LDA+U run on tetragonal Sr2ZrTiO6 (I4/m, #87), (100) surface plane, 8.3 Å film finished: EA = 2.8 eV
PBEsol run on orthorhombic Hf3Nb5C5N3 (Amm2, #38) finished: computed bandgap energy = 0.0 eV
PBE run on orthorhombic HfSiO4 (Cmmm, #65), (010) surface plane, 16.4 Å film finished: computed bandgap energy = 1.4 eV; vs measured: bulk HfSiO4 (amorphous): band gap 6.0 eV
PBEsol run on orthorhombic PtNiGe (Pmmn, #59) finished: density of states within about 0.2 eV of the Fermi energy = 0.512 states/eV per atom, Hill-averaged shear modulus G_H = 52.93 GPa, Young's modulus (Voigt–Reuss–Hill average) = 145.8 GPa, Hill-averaged Poisson ratio = 0.378, longitudinal wave speed c_L in a polycrystal = 4.514 km/s, shear sound speed (polycrystalline) = 2.001 km/s
PBEsol run on tetragonal HfCoNiSi2 (I-4m2, #119), (100) surface plane, 3.7 Å film finished: average nearest-neighbor distance = 2.241 angstrom, distance between the top and bottom atomic planes of the slab = 2.996 angstrom, minimum interatomic distance = 2.190 angstrom
LDA run on monoclinic TaNb2AsP2 (Cm, #8) finished: computed electronic gap between occupied and empty levels = 0.000 eV
MACE-MPA-0 (machine-learned potential) run on rhombohedral In5PAsSb3 (R3m, #160) finished: lowest ω_opt(Γ) (< 0 if imaginary) = 26.05 cm^-1
LDA run on trigonal Pb3SeTe2 (P-3m1, #164), (10-10) surface plane, 11.6 Å film finished: computed bandgap energy = 0.3 eV